First-principles data

Compound & Case & Method & Remark & Mean energy change of the reaction on going from zero to this coverage [eV] & Mean ΔE$_{rxn}$ from 0.7 nm⁻² up to this coverage [eV] \\
\hline
initially clean MgO(100) with 2.8 adsorbed HF molecules per nm² & reaction HF(g) → HF(surface, split or whole), 1.41 nm^2 surface supercell & r2SCAN+rVV10 & not checked against measurements; a rebuilt layer, which a real surface needn't reach & -1.61 & -1.76 \\